First-principles data

Compound & Space group & Case & Theory & Remark & Result \\
\hline
CrB-type CaSi & Cmcm & (100) surface, 6.7 Å film & r2SCAN meta-GGA & doubtful: it includes the strain energy of another functional's geometry & surface energy 1.2 J/m2 \\
silver indium telluride (AgInTe2) & R-3m & substitutional Zn impurity at the In site, substituted fraction x = 1/7 & DFT-LDA & doubtful: it includes the strain energy of another functional's geometry & substitution energy 0.5 eV \\
In2PO5 & P-1 & substitutional N impurity at the O site (site 3 of 5), substituted fraction x = 1/20 & DFT (PBE) & - & substitution energy 4.3 eV \\
YSc5N6 & Cmmm & (010) facet, d_slab = 6.8 Å & DFT (PBEsol) & - & ionization energy 3.8 eV \\
TiNbO4 & Cmmm & (100) surface, 13.2 Å film & optB86b-vdW+U & doubtful: it includes the strain energy of another functional's geometry & surface energy 1.0 J/m2 \\
PdZrWS6 & Cm & substitutional Bi impurity at the S site (site 3 of 6), substituted fraction x = 1/18 & PBE+D3(BJ) & - & density of states within about 0.4 eV of the Fermi level 0.238 states/eV per atom \\
NiCu2Al & F-43m & (110) facet, d_slab = 6.0 Å & DFT (PBEsol) & - & density of states within about 0.2 eV of the Fermi level 0.493 states/eV per atom \\
MgCd2ZnHg2O6 & Cm & - & SevenNet-l3i5 (machine-learned potential) & - & shear modulus (Hill average) 21.02 GPa; Young's modulus (Hill average) 58.72 GPa; highest zone-centre vibration of the computed cell 490.1 cm⁻¹; energy of mixing from MgCd2Zn3O6 and MgCd2Hg3O6 in the Cm structure 5.304 meV/atom; Poisson's ratio (Hill average) 0.397; longitudinal speed of sound in a polycrystal 4.168 km/s \\
WV6N7 & R-3 & neutral N vacancy (next to 6 V), 28-atom cell, from the pure elements & PET-OMat-S (machine-learned potential) & - & defect formation energy 1.0 eV \\
mercury telluride (HgTe) & - & thin (110)-oriented layer, approximately 12 Å thick, with Se on the outermost Te sites & HSE06@PBE & - & electron affinity 4.7 eV \\
In2SeS & P3m1 & - & WC & - & calculated band gap 0.4 eV \\
Cd2HgSeTe2 & P3m1 & - & DFT (PBEsol) & - & bulk modulus 44 GPa \\